NbFeNiGa (100) surface (I4̄m2), 3.8 Å film by mBEEF (remark: doubtful: it includes the strain energy of another functional's geometry) -> surface energy 2.17 J/m²
Ga7AlP7As (Cm), neutral P vacancy (site 6 of 7), 32-atom cell, from the pure elements by HSE06 (remark: doubtful: it includes the strain energy of another functional's geometry) -> formation energy 3.62 eV